Computed values

formula, case, theory, remark, O 1s binding energy relative to the average for oxygen in the defect-free film [eV]
amorphous InGaZnO4 cooled from the melt at 270 K/ps, "O atom (neighbours Ga at 1.92 Å (which has 5 O), Zn at 1.94 Å (4 O), Zn at 2.08 Å (5 O), In at 2.36 Å (6 O)), defect-free quenched configuration #7", r2SCAN ΔSCF, not checked against measurements; a learned potential made the glass, -0.28